Calculated properties

Within MACE-MPA-0+D3(BJ) (machine-learned potential), SrCa3Ti4O12 (Amm2) is found to have a softest optical mode frequency at q = 0 (negative if unstable) of -73.00 1/cm.

CaPdPO6 (P312, #149) was studied in SevenNet-0 (machine-learned potential), where its softest optical mode frequency at q = 0 (negative if unstable) equals 139.6 1/cm.

Within PET-OMAD-S (machine-learned potential), Sc5RhPt4 (P4/mmm, #123) is found to have a softest optical mode frequency at q = 0 (negative if unstable) of 42.03 1/cm.

Within SevenNet-0 (machine-learned potential), TaNb4TiC3 (Cm, #8) is found to have a softest optical mode frequency at q = 0 (negative if unstable) of 112.7 1/cm.

CsKNaAs (P-3m1, #164) was studied in DFT-PBEsol, where its softest optical mode frequency at q = 0 (negative if unstable) equals 42.72 1/cm.

Within PET-OMat-S (machine-learned potential), Mn4NO (I4_1md, #109) (remark: not the ground state; doubtful: it relaxed to a cell whose proportions differ from the given one's by over 8%) is found to have a softest optical mode frequency at q = 0 (negative if unstable) of -133.9 1/cm.

MoCr3Al2C2 (P3m1) was studied in DFT-PBEsol, where its softest optical mode frequency at q = 0 (negative if unstable) equals 93.25 1/cm.

CdZn3S3Te (R3m, #160) was studied in PET-OMat-S (machine-learned potential), where its softest optical mode frequency at q = 0 (negative if unstable) equals 59.03 1/cm.